Re in #194 / PBEsol on rescaled r²SCAN geometries (remark: not checked against measurements) / bulk ballistic conductance per area at 300 K (along [11-20]) 1.16 ×10¹⁵ S/m²
TaC in #225 / RPBE on rescaled r²SCAN geometries (remark: not checked against measurements) / bulk ballistic conductance per area at 300 K (along [110]) 1.06 ×10¹⁵ S/m²
HfN in #225 / RPBE on rescaled r²SCAN geometries (remark: not checked against measurements) / bulk ballistic conductance per area at 300 K (along [110]) 1.13 ×10¹⁵ S/m²
Ni in #225 / r²SCAN on rescaled PBEsol geometries (remark: not checked against measurements) / bulk ballistic conductance per area at 300 K (along [111]) 1.61 ×10¹⁵ S/m²
Al3Zr in I4/mmm, D023 structure / PBEsol + non-self-consistent spin-orbit coupling on rescaled r²SCAN geometries (remark: not checked against measurements) / bulk ballistic conductance per area at 300 K (along [1-10]) 0.434 ×10¹⁵ S/m²
ScAl in Pm-3m / PBEsol on rescaled r²SCAN geometries (remark: not checked against measurements) / bulk ballistic conductance per area at 300 K (along [011]) 0.381 ×10¹⁵ S/m²